Simulation summary

MgN4Ti3 in Cmmm, #65 / r²SCAN / magnetic moment per atom 0.0 μB/atom
La2MgO6Pd in P21/c, #14 / r²SCAN+rVV10 / magnetic moment per atom 0.0 μB/atom
Zr15WSi16 in Cm / r²SCAN / magnetic moment per atom 0.0 μB/atom
Sb4Se8Sn in F-43m, #216 / r²SCAN+rVV10 / magnetic moment per atom 0.0 μB/atom
GeO5Pb3 in P21, #4 / r²SCAN+rVV10 / magnetic moment per atom 0.0 μB/atom
BHf4N3 in Cmcm, #63 / r²SCAN / magnetic moment per atom 0.0 μB/atom
Ni2SiTi in Pnma, #62 / r²SCAN / magnetic moment per atom 0.0 μB/atom
La24DyGa7O48 in Cm / r²SCAN (remark: 4f moments left out) / magnetic moment per atom 0.0 μB/atom
InSbTe3 in R-3m, #166 / r²SCAN+rVV10 / magnetic moment per atom 0.0 μB/atom
Cr7Zr6 in C2/m, #12 / r²SCAN / magnetic moment per atom 0.0 μB/atom
Al2O4Sn in Ama2, #40 / HSEsol / magnetic moment per atom 0.0 μB/atom
AgGa2Sc3 in P-3m1, #164 / r²SCAN / magnetic moment per atom 0.0 μB/atom
MoN2Pr in Pnma, #62 / r²SCAN (remark: 4f moments left out) / magnetic moment per atom 0.0 μB/atom
Fe4GaAl3 in I4/mmm / r²SCAN / magnetic moment per atom 0.0 μB/atom
GaO4ScZn in R3m, #160 / r²SCAN+rVV10 / magnetic moment per atom 0.0 μB/atom
NiZn5 in P-62m / r²SCAN / magnetic moment per atom 0.0 μB/atom
Cu2O4Sc in C2/c, #15 / r²SCAN / magnetic moment per atom 0.0 μB/atom
Ba2Ca2OP2 in I4/mmm, #139 / r²SCAN+rVV10 / magnetic moment per atom 0.0 μB/atom
RbC4O4N3H2 in P-1, #2 / r²SCAN / magnetic moment per atom 0.0 μB/atom
CaZn5 in P6/mmm, #191 / r²SCAN / magnetic moment per atom 0.0 μB/atom
Na2O2Pd in Immm, #71 / r²SCAN / magnetic moment per atom 0.0 μB/atom
Pd7Ti3 in P4/mmm, #123 / r²SCAN / magnetic moment per atom 0.0 μB/atom
AlC2GeMn4 in P-6m2, #187 / r²SCAN+rVV10 / magnetic moment per atom 0.0 μB/atom
B2NbTa2 in P4/mbm, #127 / r²SCAN / magnetic moment per atom 0.0 μB/atom